First-principles data

Within r2SCAN ΔSCF on r2SCAN+rVV10 geometries, an Al atom (bonded to 3 N, and to 3 O of the surface) of intact adsorbed Al(NMe2)3 on clean α-Al$_{2}$O$_{3}$(0001) (coverage 0.73 per nm²) (remark: not checked against measurements; partly dissociated, with a bond stretched by over 18%) is found to have a core-level Al 2p3/2 binding-energy shift (relative to Al bonded to 3 N in gaseous Al(NMe2)3) of 1.13 eV, an initial-state part of the Al 2p3/2 shift (relative to Al bonded to 3 N in gaseous Al(NMe2)3) of 2.18 eV and a final-state (screening) part of the Al 2p3/2 shift (relative to Al bonded to 3 N in gaseous Al(NMe2)3) of -1.05 eV.
Within r2SCAN ΔSCF on r2SCAN+rVV10 geometries, a surface Al atom (bonded to 3 N, and to Cl of the adsorbate; level with the adsorbate-free surface's top heavy atom; Al-N 1.79 to 1.90 Å, Al-adsorbate Cl 2.26 Å; one of 2 alike) beside the adsorbed product of the step TiCl4 → TiCl3* + Cl* on bare AlN(10$\bar{1}$0) surface (coverage 1.08 per nm²) (remark: its lab check passed, but had no case like this; the product may have lower forms) is found to have an Al 2p3/2 relative binding energy (substrate line set to zero) of 0.37 eV, an initial-state contribution to the substrate-referenced aluminum 2p3/2 binding-energy shift of 0.27 eV and a final-state relaxation term in BE(Al 2p3/2) − BE(substrate Al 2p3/2) of 0.10 eV.